Calculated properties

trigonal GeV2C2Sn in P3m1, #156 was studied in DFT-LDA (remark: doubtful: the cells may be in different spin or electronic states, so their differences needn't come from the stated change), where its magnetic moment per atom equals 0.19 μB per atom. orthorhombic ZrSnO4 in Cmmm, #65 was studied in mTASK, where its computed bandgap energy equals 3.83 eV. rhombohedral Sn2Ge2STe3 in R3m, #160 was studied in r2SCAN meta-GGA, where its min. optical phonon freq. at Γ (imag. as negative) equals 36.19 1/cm, its directionally averaged lattice thermal conductivity κ_L at 300 K equals 1.064 W/m-K, its lattice thermal conductivity κ_⊥ (normal to c) at 300 K equals 1.320 W/m-K, its c-axis lattice thermal conductivity at 300 K equals 0.552 W/m-K and its average lattice thermal conductivity of the isotopically pure crystal at 300 K equals 1.071 W/m-K. monoclinic RbKBi2F8 in C2/m, #12 was studied in DFT (PBEsol) (remark: without LO-TO splitting), where its ω_max(Γ) equals 420 1/cm. trigonal Ga3PSb2 in P3m1, #156 was studied in PET-OMAD-S (machine-learned potential), where its volume per atom equals 25.5 Å³ per atom. Within MS-PBEl, tetragonal IrGe2 in I4/mcm, #140 is found to have a formation enthalpy of -0.21 eV/atom. Within DFT (PBEsol), BeAg2SiTe4 in I-42m is found to have a min. optical phonon freq. at Γ (imag. as negative) of 42.34 1/cm. orthorhombic Sr2Ag in Pnnm, #58 was studied in MACE-MPA-0 (machine-learned potential), where its G_H equals 6.91 GPa, its isotropic Young's modulus in the Voigt–Reuss–Hill (VRH) scheme equals 18.02 GPa, its Poisson's ratio (Hill) equals 0.304, its longitudinal wave velocity of the polycrystalline aggregate equals 2.634 km s⁻¹, its aggregate shear-wave velocity V_S equals 1.396 km s⁻¹ and its θ_D^el equals 131.4 K.